| compound | space group | theory | N(E) within ~0.2 eV of E_F [states/eV per atom] |
|---|---|---|---|
| TiWRu2 | Cmcm | r²SCAN+SOC | 0.895 |